Computed values

Zr3SOSe3Te [Cm, #8]; MS-B86bl (remark: doubtful: it includes the strain energy of another functional's geometry); ΔE_mix vs. Cm Zr3S2Se3Te and Cm Zr3O2Se3Te -3.983 meV/atom
BaTaRhO6 [P312, #149]; GGA-PBEsol; K0 95 GPa
CaScCuSe3 [P21/m, #11]; HSE; calculated energy gap 1.29 eV
SrSnS3 [Cmcm], Sb substituting for S (5-fold site), 1 in 18; CAM-B3LYP; calculated widest band gap in the vicinity of the Fermi level 3.074 eV; calculated gap between the highest occupied and lowest unoccupied levels 3.074 eV; net spin magnetization integrated over the cell 1 μ_B; maximum atom-resolved spin moment 0.455 μ_B
TiSbP3 [Pm, #6]; GGA-PBEsol; speed of sound (shear waves, polycrystal) 2.905 km s⁻¹; Debye temperature from elastic constants 367.9 K
A15 Cr3Pt [Pm-3n, #223]; r²SCAN; lattice parameter along the a axis 4.636 Å; vs measured: a = 4.706 Å (A15)
Fe3Ni2 [Pmna], (001) surface, 11.3 Å film; r2SCAN+rVV10 (remark: doubtful: it includes the strain energy of another functional's geometry); surface energy per unit area 2.56 J/m²
MgNi2 [Fd-3m, #227], Ni-site Mn, on 1 of 16 sublattice sites; AM05; DOS near EF (about ±0.4 eV) 0.866 states/eV per atom; degree of spin polarisation around EF 1.69 %; maximum atom-resolved spin moment 2.771 μ_B
rock-salt gallium monotelluride [Fm-3m, #225], Te-site Br, on 1 of 27 sublattice sites; r2SCAN+SOC (remark: doubtful); DOS near EF (about ±0.4 eV) 0.454 states/eV per atom
Y5Pd4In [P4/mmm, #123]; HSE; calculated energy gap 0.00 eV
ScPd2Sn [P63/mmc, #194], (10-10) surface plane, d_slab = 7.7 Å; HSE; DOS near EF (about ±0.2 eV) 0.578 states/eV per atom
TaPt [P4/nmm, #129], (110) surface plane, d_slab = 14.2 Å; DFT-LDA (remark: doubtful); DOS near EF (about ±0.2 eV) 0.658 states/eV per atom
YbCrO3 orthochromite, O-site S (5-fold site), on 1 of 24 sublattice sites; mTASK (remark: 4f levels left out; 4f moments left out); net spin magnetization integrated over the cell 24 μ_B; maximum atom-resolved spin moment 3.070 μ_B
Cu2ZnGa2Se4S [Cm]; r²SCAN; CBM effective mass 0.10 m0
Hf3NbMo2N6 [R3, #146], Nb-site Ta, on 1 of 4 sublattice sites; HSE; energy of substitution 0.02 eV
LiLa2ReO6 [P21/c, #14], (010) surface plane, d_slab = 8.5 Å; SevenNet-l3i5 (machine-learned potential); surface energy per unit area 0.84 J/m²
HfCoPt2 [P4/mmm, #123], Pt-site Au, doped with 12.5% gold; r²SCAN; DOS near EF (about ±0.4 eV) 0.384 states/eV per atom; degree of spin polarisation around EF -65.88 %; net spin magnetization integrated over the cell 2.663 μ_B; maximum atom-resolved spin moment 1.009 μ_B
Pb4Se3Te [Imm2, #44], (100) surface plane, d_slab = 15.5 Å; GGA-PBEsol; ionization potential (IP) 4.41 eV
RuAl6Si2 [P-62m, #189], (10-10) surface plane, d_slab = 17.5 Å; HSE; DOS near EF (about ±0.2 eV) 0.175 states/eV per atom
GeSiC [I-4m2, #119], (100) surface plane, d_slab = 5.0 Å; HSE; workfunction 5.12 eV
Al4PAsSb2 [P3m1, #156], neutral missing Al atom (next to 3 P and 1 Sb), periodic cell with 32 atoms; MVS (remark: doubtful: the moment doesn't fit the electron count, so bands are partly filled on this k-mesh); net spin magnetization integrated over the cell 1.468 μ_B; maximum atom-resolved spin moment 0.266 μ_B
HfCu2Al [P63/mmc, #194]; r²SCAN; lattice parameter along the a axis 4.178 Å; c 7.915 Å; ρ 9.233 g/cm3; average nearest-neighbor distance ⟨dNN⟩ 2.556 Å; minimum interatomic distance 2.513 Å
Ga6Al2P5Sb3 [R3m]; r2SCAN+SOC (remark: doubtful: it includes the strain energy of another functional's geometry); formation energy -0.34 eV/atom
CaIn2Ir4Ge4 [I-42m], (100) surface, 10.3 Å film; GGA-PBEsol; DOS near EF (about ±0.2 eV) 0.488 states/eV per atom